Compound; Space group; Theory; Remark; Formation energy [eV per atom]
Al₂CaSe₂Te₂; Cccm; LDA; doubtful: it includes the strain energy of another functional's geometry; -0.95